Within HSE06 (partly with r2SCAN force constants) + T-matrix and Boltzmann transport, the W interstitial in 4H-silicon carbide (4H polytype, neutral charge state, directionally averaged) (remark: the same calculation in r2SCAN missed its lab check; rough, as it's largely extrapolated to long waves; from a small supercell, whose images affect the defect strongly) is found to have a lattice thermal conductivity at 300 K (1e21 defects/cm³) of 31.3 W/(m K). A H-for-N substitution in zinc-blende boron nitride (net charge -2, off-centre H in the optimised geometry, akin to an interstitial with an adjacent vacancy, scattering by mobile carriers omitted) was studied in HSE06 (partly with r2SCAN force constants) + T-matrix and Boltzmann transport (remark: the same calculation in r2SCAN missed its lab check on dopants that give free carriers; the defect's scattering is probably a little low; from a small supercell, whose images affect the defect strongly), where its lattice thermal conductivity at 300 K (1e17 defects/cm³) equals 903 W/(m K), its lattice thermal conductivity at 300 K (1e18 defects/cm³) equals 884 W/(m K), its lattice thermal conductivity at 300 K (1e19 defects/cm³) equals 747 W/(m K), its lattice thermal conductivity at 300 K (1e20 defects/cm³) equals 381 W/(m K) and its lattice thermal conductivity at 300 K (1e21 defects/cm³) equals 127 W/(m K).